Ba6Ga5O in R-3c was studied in HSE (remark: doubtful: the average over energy may be far from the value at the Fermi level itself, and can even change the other way), where its density of states within about 0.4 eV of the Fermi level equals 0.405 states/eV per atom.
Within GGA-PBEsol, Yb3Co(100) surface in Pnma (7.1 Å film) is found to have a calculated band gap of 0.00 eV.
Within r²SCAN, Ti3Sn5O16 in C2 (remark: doubtful) is found to have a hole mass (harmonic mean over directions) of 2.360 m_e.
FrCsKNbO4 in I-4 was studied in DD-RSH-CAM, where its calculated band gap equals 7.08 eV.
Within GGA-PBEsol, a (010) film of Ca3Pd (about 10 Å thick, with La for the outermost Ca) is found to have a mean distance to the nearest neighbour of 2.899 Å, a height between the outermost atoms of 8.159 Å and a distance from a replaced site to the nearest atom of the rest of the film of 2.805 Å.
Within GGA-PBEsol, FeCoGa(100) surface in I4mm (4.3 Å film) is found to have a density of states within about 0.2 eV of the Fermi level of 0.948 states/eV per atom, a spin polarisation near the Fermi level of -54.47 % and a largest spin moment on one atom of 2.710 μB.
A substitutional gold impurity at the silver site (AuAg) in LaAg4Zn in F-43m (1 in 16) was studied in r²SCAN+rVV10, where its substitution energy equals -0.58 eV.
Within HSEsol, Ta6W5Mo in Immm is found to have a density of states within about 0.4 eV of the Fermi level of 0.648 states/eV per atom.
Hf2FeIn in P4/mmm was studied in MACE-MPA-0 (machine-learned potential), where its elastic constant C44 equals 23.86 GPa, its Poisson's ratio (Hill average) equals 0.368, its longitudinal speed of sound in a polycrystal equals 3.632 km/s, its transverse speed of sound in a polycrystal equals 1.660 km/s and its elastic Debye temperature equals 210.2 K.
Within HSE, a neutral tellurium vacancy (VTe) in Hf3Te in P1 (32-atom cell) is found to have a density of states within about 0.4 eV of the Fermi level of 0.512 states/eV per atom.
Within MACE-MPA-0 (machine-learned potential), neutral antisite boron on the ruthenium sublattice (BRu) in Mg3Ru3Ga2B in P-62m (27-atom cell, from the pure elements) is found to have a formation energy of 1.34 eV.
Au3In5Sb in Imm2 was studied in r²SCAN, where its formation energy equals -0.25 eV per atom.